compound & case & method & remark & result \\
\hline
amorphous form of InGaZnO4 & Zn atom (bonded to 3 O and 1 H; to 5 O without the defect; 1.77 Å from the defect) at an O vacancy holding one H (charge -1; as H on metal; the missing O was bonded to 1 In, 1 Ga and 2 Zn; nearest metals Zn at 1.9 Å, Zn at 2.1 Å, In at 2.7 Å, Ga at 2.7 Å and Zn at 3.1 Å) & DFT-r2SCAN & such values missed their lab check; a learned potential made the glass; metals trap two of the electrons, and in HSE06 such forms are almost never as stable as charge +1 & ⁶⁷Zn quadrupole coupling C_Q (eQV_zz/h) -30.8 MHz; asymmetry ηQ of the quadrupole coupling tensor 0.37 \\
amorphous multicomponent oxide with In, Ga and Zn cations in a mole ratio of 1:2:1 & Zn atom (bonded to 4 O; to 5 O without the defect; 2.60 Å from the defect) at interstitial H (charge -1; as a hydroxyl; nearest metals Ga at 2.3 Å, In at 2.4 Å, Ga at 2.6 Å, Zn at 2.6 Å and In at 2.6 Å) & LAK on r2SCAN geometries & such values missed their lab check; a learned potential made the glass; metals trap two of the electrons, and in HSE06 such forms are almost never as stable as charge +1; includes a lasting rearrangement of the glass & ⁶⁷Zn quadrupole coupling C_Q (eQV_zz/h) 30.6 MHz \\
amorphous In-Ga-Zn oxide (In:Ga:Zn = 3:1:2) & Zn atom (bonded to 5 O at 2.03 to 2.36 Å), defect-free, quenched sample 6 & HSE06 on r2SCAN geometries & such values missed their lab check; a learned potential made the glass & ⁶⁷Zn quadrupole coupling C_Q (eQV_zz/h) -12.0 MHz \\
indium zinc oxide (amorphous, 1 In per 3 Zn) & Zn atom (bonded to 4 O; 2.14 Å from the defect) at interstitial H (charge +1; as a hydroxyl; nearest metals Zn at 2.1 Å, Zn at 2.4 Å, In at 2.6 Å, In at 2.7 Å and Zn at 2.7 Å) & DFT-r2SCAN & such values missed their lab check; a learned potential made the glass; includes a lasting rearrangement of the glass & ⁶⁷Zn quadrupole coupling C_Q (eQV_zz/h) -27.1 MHz; asymmetry ηQ of the quadrupole coupling tensor 0.60 \\